* YV2Ge2 (I4/mmm, tetragonal): DFT (r2SCAN) magnetic moment 0.00 μB per atom